{"formula": "AlCuPdBa", "sg": "R3m, rhombohedral", "xc": "r2SCAN", "remark": "metallic, and in good metals electrons carry most of the heat", "bulk over shear modulus": 2.73, "longitudinal sound speed [km/s]": 3.80, "transverse sound speed [km/s]": 1.88, "mean sound speed [km/s]": 2.11, "Debye temperature [K]": 219, "minimum lattice thermal conductivity [W/(m K)]": 0.51}
{"formula": "C10H12CdN2O8S2", "sg": "P21/c", "xc": "HSE06", "computed band gap [eV]": 5.28}
{"formula": "Pt5Zn2Al", "sg": "Pbam", "xc": "r2SCAN", "electrons per atom (filled shells, Pt 5d)": 9.2, "band centre from the Fermi level (filled shells, Pt 5d) [eV]": -3.26, "electrons per atom (filled shells, Zn 3d)": 10, "band centre from the Fermi level (filled shells, Zn 3d) [eV]": -7.17, "electrons per atom (filled shells, Al 3p)": 2.4, "band centre from the Fermi level (filled shells, Al 3p) [eV]": -4.57}
{"formula": "PdK4As2S8", "sg": "P-1, triclinic", "xc": "r2SCAN+rVV10 shifted to the HSE06 gap", "refractive index at 589 nm (at 36° from b)": 2.15, "refractive index at 589 nm (at 35° from a)": 2.19, "refractive index at 589 nm (at 46° from c)": 2.41}
{"formula": "Cd2AsBr", "sg": "I-42d, tetragonal", "xc": "r2SCAN+rVV10", "volume [Å³ per atom]": 30.6}
{"formula": "Ni9AlB8", "sg": "Cmcm", "xc": "r2SCAN", "shear modulus [GPa]": 99.9, "Young's modulus [GPa]": 265, "Poisson ratio": 0.33, "density [g/cm³]": 7.02, "hydrostatic bulk modulus [GPa]": 254, "universal anisotropy index": 0.14}
{"formula": "GaFe4Ti5", "sg": "P4/mmm, tetragonal", "xc": "r2SCAN", "magnetisation [T]": 0.16, "spin polarisation at Fermi level [%]": 6}
{"formula": "C16H10CoN12", "sg": "C2/m, monoclinic", "xc": "r2SCAN+rVV10", "field gradient Vzz (Co) [×10²¹ V/m²]": -12.1, "field gradient's asymmetry (Co)": 0.25, "quadrupole coupling size (Co) [MHz]": 123, "highest NQR line (Co) [MHz]": 26.2}
{"formula": "PdCuSbSe3", "sg": "P212121, orthorhombic", "xc": "r2SCAN", "elastic constant (C11) [GPa]": 42.3, "elastic constant (C12) [GPa]": 31.4, "elastic constant (C13) [GPa]": 30.5, "elastic constant (C22) [GPa]": 80.6, "elastic constant (C23) [GPa]": 32.8, "elastic constant (C33) [GPa]": 72.3}
{"formula": "GaCrCl2F", "sg": "P4/mmm", "xc": "r2SCAN+U", "largest spin moment within a sphere [μB]": 3.04}
{"formula": "Al4PtNiY2", "sg": "Amm2, orthorhombic", "xc": "r2SCAN", "interband ε2 (3 eV)": 11, "interband ε2 (5 eV)": 8.5}
{"formula": "Pt2NiZr", "sg": "I4/mmm, tetragonal", "xc": "r2SCAN", "resistivity times mean free path along worst axis [×10⁻¹⁶ Ω m²]": 15.6}
{"formula": "Zn11Mg3", "sg": "Immm, orthorhombic", "xc": "r2SCAN", "energy of formation [eV per atom]": -0.05}
{"formula": "strontium tellurite", "sg": "Pnma, orthorhombic", "xc": "r2SCAN", "energy of formation [eV per atom]": -2.08}
{"formula": "Mg4Au3Bi", "sg": "R-3m", "xc": "r2SCAN", "states at Fermi level with spin-orbit coupling [per eV per atom]": 0.28}
{"formula": "NbNi5Pt2", "sg": "Pbam", "xc": "r2SCAN", "net moment [μB per atom]": 0.25}
{"formula": "LaRh3BP", "sg": "Cmcm", "xc": "r2SCAN", "interband ε2 (3 eV)": 14, "interband ε2 (5 eV)": 9.0}
{"formula": "PtNi2", "sg": "C2/m, monoclinic", "xc": "r2SCAN", "magnetisation [T]": 0.65, "spin polarisation at Fermi level [%]": -75}
{"formula": "RuMnNb2", "sg": "Fm-3m, cubic", "xc": "r2SCAN", "interband ε2 (0.5 eV)": 92, "interband ε2 (0.75 eV)": 68, "interband ε2 (1 eV)": 44, "interband ε2 (1.25 eV)": 45, "interband ε2 (1.5 eV)": 50, "interband ε2 (2 eV)": 39}
{"formula": "ZnHg2F8", "sg": "P-1, triclinic", "xc": "HSE06", "computed least direct gap [eV]": 1.79}
{"formula": "SnRh2Si", "sg": "Pmmn, orthorhombic", "xc": "r2SCAN", "bulk modulus [GPa]": 168}
{"formula": "La2Te", "sg": "I4/mmm", "xc": "r2SCAN+rVV10", "width of hyperbolic range [eV]": 0.00, "mean interband ε2 from 800 to 2500 nm": 35}
{"formula": "BiInCa", "sg": "Cmcm, orthorhombic", "xc": "r2SCAN+rVV10", "absorption of a small sphere in water (400 to 700 nm) [μm²/μm³]": 8.0, "absorption of a small sphere in water (700 to 1350 nm) [μm²/μm³]": 2.0}
{"formula": "GaPt6Y2B", "sg": "R-3m, rhombohedral", "xc": "r2SCAN", "unscreened plasma energy of free electrons [eV]": 3.03, "least unscreened plasma energy over polarisations [eV]": 2.79, "sunlight absorbed by an opaque piece [%]": 44, "daylight through a 10 nm film [%]": 20, "width of hyperbolic range [eV]": 0.00, "mean interband ε2 from 800 to 2500 nm": 33}
{"formula": "PuBr3-type americium tribromide", "xc": "HSE06", "computed band gap [eV]": 1.75}
{"formula": "NdCrB4", "sg": "Pbam", "xc": "r2SCAN", "elastic constant (C11) [GPa]": 470, "elastic constant (C12) [GPa]": 47.2, "elastic constant (C13) [GPa]": 82.1, "elastic constant (C22) [GPa]": 466, "elastic constant (C23) [GPa]": 87.5, "elastic constant (C33) [GPa]": 359}
{"formula": "UFr3Br6", "sg": "P21/c, monoclinic", "xc": "r2SCAN+U", "net moment [μB per atom]": 0.30}
{"formula": "Zn2Rh3Ti", "sg": "P4/mmm, tetragonal", "xc": "r2SCAN", "wavelength (dip in reflectance) [nm]": 520, "reflectance (dip in reflectance) [%]": 47}
{"formula": "Fe4HfGe6", "sg": "I-42m, tetragonal", "xc": "r2SCAN", "energy of formation [eV per atom]": -0.03}
{"formula": "ZnZr8N4", "sg": "I4/m", "xc": "r2SCAN", "electrons per atom (filled shells, Zn 3d)": 9.9, "band centre from the Fermi level (filled shells, Zn 3d) [eV]": -6.85, "electrons per atom (filled shells, Zr 4d)": 2.8, "band centre from the Fermi level (filled shells, Zr 4d) [eV]": -2.26, "electrons per atom (filled shells, N 2p)": 4.0, "band centre from the Fermi level (filled shells, N 2p) [eV]": -5.05}
{"formula": "Sc2RuP", "sg": "Amm2", "xc": "r2SCAN", "electrons per atom (filled shells, Sc 3d)": 1.8, "band centre from the Fermi level (filled shells, Sc 3d) [eV]": -2.17, "electrons per atom (filled shells, Ru 4d)": 7.6, "band centre from the Fermi level (filled shells, Ru 4d) [eV]": -2.28, "electrons per atom (filled shells, P 3p)": 3.9, "band centre from the Fermi level (filled shells, P 3p) [eV]": -4.04}
{"formula": "Mg14SnSi", "sg": "P-6m2", "xc": "r2SCAN", "electrons per atom (filled shells, Sn 5s)": 1.9, "band centre from the Fermi level (filled shells, Sn 5s) [eV]": -7.54, "electrons per atom (filled shells, Sn 5p)": 4.1, "band centre from the Fermi level (filled shells, Sn 5p) [eV]": -3.03, "electrons per atom (filled shells, Si 3p)": 4.0, "band centre from the Fermi level (filled shells, Si 3p) [eV]": -2.73}